Pb₂CuLiCl₆ [R3]; SevenNet-l3i5 (machine-learned potential); lowest optical phonon at the zone centre (negative if imaginary): 36.49 cm⁻¹
SnGa₂CdAs₄ [I4̄2m]; PET-OMat-S+D3(BJ) (machine-learned potential); lowest optical phonon at the zone centre (negative if imaginary): 38.33 cm⁻¹
CBrN [P4/nmm]; HSE06+D3; lowest optical phonon at the zone centre (negative if imaginary): 42.46 cm⁻¹
Ca2OF2 [P-3m1]; r2SCAN; lowest optical phonon at the zone centre (negative if imaginary): 159.1 cm⁻¹; mean electronic relative permittivity: 2.715; long-wavelength refractive index (mean over directions): 1.648; birefringence (extraordinary less ordinary index): -0.060
LaInCu2Te4 [P2/m]; PET-OMat-S (machine-learned potential); lowest optical phonon at the zone centre (negative if imaginary): 30.53 cm⁻¹
C2H12Ga2N2 [P21/c], at 8 GPa; PET-OMat-S+D3(BJ) (machine-learned potential); lowest optical phonon at the zone centre (negative if imaginary): 63.51 cm⁻¹
InPtMn₂ [F4̄3m]; MACE-MPA-0 (machine-learned potential); lowest optical phonon at the zone centre (negative if imaginary): 125.2 cm⁻¹
TiFe2Al [P4/mmm], -0.75% biaxial strain in the (100) plane; r2SCAN; lowest optical phonon at the zone centre (negative if imaginary): 201.4 cm⁻¹
BeHgZn2Te4 [R3m]; PBEsol; lowest optical phonon at the zone centre (negative if imaginary): 22.79 cm⁻¹
Fe3Pt2PdNi2 [Pmmm]; EAM (force field); lowest optical phonon at the zone centre (negative if imaginary): 90.82 cm⁻¹
C₁₃H₉NSe [P2₁2₁2₁], at 4 GPa; HSE06+D3(BJ) (remark: doubtful: the cell isn't fully relaxed); lowest optical phonon at the zone centre (negative if imaginary): 33.07 cm⁻¹
HfCuSi [P63/mmc]; PET-OMat-S (machine-learned potential); lowest optical phonon at the zone centre (negative if imaginary): 98.55 cm⁻¹
WTa₆Si [Pm3̄]; HSEsol; lowest optical phonon at the zone centre (negative if imaginary): 98.26 cm⁻¹
ordered Ba₁.₅Sr₀.₅ZnO₃ [C2]; MACE-MPA-0 (machine-learned potential); lowest optical phonon at the zone centre (negative if imaginary): -70.32 cm⁻¹
TiMgBr₆ [R3̄]; HSE06; lowest optical phonon at the zone centre (negative if imaginary): 61.70 cm⁻¹
C₈H₆F₃NO [P1̄], at 4.5 GPa; r2SCAN+D3(BJ); lowest optical phonon at the zone centre (negative if imaginary): 66.10 cm⁻¹